DFT results

## unsupported (101) nanosheet comprising 5 cationic layers of t-HfO2 (P42/nmc), hkl in the 3.6 × 3.6 × 5.2 Å cell setting, O → 2 F substitution at a coverage of 1 per 45 Å² on each surface
r²SCAN+rVV10 results
remark: not checked against measurements; it may have no barrier to the lower form; only metastable
bond length averaged over cation layer 1 as counted from each of the two surfaces: 2.107 angstrom
bond length averaged over cation layer 2 as counted from each of the two surfaces: 2.142 angstrom
bond length averaged over cation layer 3 as counted from each of the two surfaces: 2.145 angstrom

## isolated slab with 6 metal-atom layers built from bulk P21/c ZrO2 in the (010) orientation, both in-plane lattice parameters strained by +1.5%, bare faces
r²SCAN+rVV10 results
remark: not checked against measurements
bond length averaged over cation layer 1 as counted from each of the two surfaces: 2.106 angstrom
bond length averaged over cation layer 2 as counted from each of the two surfaces: 2.157 angstrom
bond length averaged over cation layer 3 as counted from each of the two surfaces: 2.145 angstrom